DFT results

When HfTiC2 (space group P4/mmm) is calculated with PBEsol, the D(E) averaged from about 0.4 eV below to about 0.4 eV above EF is 0.161 states/eV per atom, the Hill shear modulus is 188.1 GPa, the VRH-averaged elastic modulus E is 452.9 GPa, the ω_max(Γ) of the simulation cell is 656.1 cm^-1, the mixing energy relative to TiC and HfC in the Fm-3m structure is 66.96 meV atom⁻¹ and the ν_VRH is 0.204. We ran PBE on lithium (space group Fm-3m, No. 225) and found that its D(E) averaged from about 0.4 eV below to about 0.4 eV above EF is 0.515 states/eV per atom and its ω_max(Γ) of the simulation cell is 342.9 cm^-1. We ran PBE on AlB2-type scandium diboride (space group P6/mmm, No. 191) and found that its D(E) averaged from about 0.4 eV below to about 0.4 eV above EF is 0.288 states/eV per atom. We ran PBEsol on intermetallic Sc₄CuAu₃ (space group Im-3m, No. 229) and found that its D(E) averaged from about 0.4 eV below to about 0.4 eV above EF is 0.813 states/eV per atom and its ω_max(Γ) of the simulation cell is 233.7 cm^-1. When HfTi3B8 (space group P6/mmm) is calculated with PBEsol, the D(E) averaged from about 0.4 eV below to about 0.4 eV above EF is 0.128 states/eV per atom, the Hill shear modulus is 262.2 GPa, the VRH-averaged elastic modulus E is 590.9 GPa, the C11 is 657.3 GPa, the C12 is 68.32 GPa and the C13 is 117.3 GPa. We ran r2SCAN on barium cadmium oxide (BaCdO₂) (space group P4/mmm, No. 123) (remark: doubtful) and found that its D(E) averaged from about 0.4 eV below to about 0.4 eV above EF is 0.074 states/eV per atom. When B2 cobalt aluminide is calculated with PBE, the D(E) averaged from about 0.4 eV below to about 0.4 eV above EF is 0.419 states/eV per atom. When Zr3TiC4 (space group Pm-3m) is calculated with PBE, the D(E) averaged from about 0.4 eV below to about 0.4 eV above EF is 0.169 states/eV per atom and the mixing energy relative to ZrC and TiC in the Fm-3m structure is 60.71 meV atom⁻¹. We ran LDA on iridium and found that its D(E) averaged from about 0.4 eV below to about 0.4 eV above EF is 0.906 states/eV per atom. We ran PBEsol on intermetallic CuPt (space group P4/mmm, No. 123) (remark: doubtful) and found that its D(E) averaged from about 0.4 eV below to about 0.4 eV above EF is 0.843 states/eV per atom. When AlB2-type yttrium diboride is calculated with revPBE, the D(E) averaged from about 0.4 eV below to about 0.4 eV above EF is 0.325 states/eV per atom. We ran PBE on rock-salt TiN (space group Fm-3m) and found that its D(E) averaged from about 0.4 eV below to about 0.4 eV above EF is 0.421 states/eV per atom. We ran LDA on Y4PS3 (space group Pm-3m) and found that its D(E) averaged from about 0.4 eV below to about 0.4 eV above EF is 0.349 states/eV per atom, its Hill shear modulus is 62.19 GPa, its VRH-averaged elastic modulus E is 156.6 GPa, its ω_max(Γ) of the simulation cell is 323.1 cm^-1, its ν_VRH is 0.259 and its polycrystalline longitudinal sound velocity is 6.209 km/s. We ran WC on D022 niobium trialuminide (space group I4/mmm, No. 139) and found that its D(E) averaged from about 0.4 eV below to about 0.4 eV above EF is 0.154 states/eV per atom. When Pt (space group Fm-3m) is calculated with BLYP, the D(E) averaged from about 0.4 eV below to about 0.4 eV above EF is 1.653 states/eV per atom. When LaSnPb2 (space group P4/mmm) is calculated with r2SCAN, the D(E) averaged from about 0.4 eV below to about 0.4 eV above EF is 0.562 states/eV per atom and the mixing energy relative to LaPb₃ and LaSn₃ in the Pm-3m structure is 5.323 meV atom⁻¹.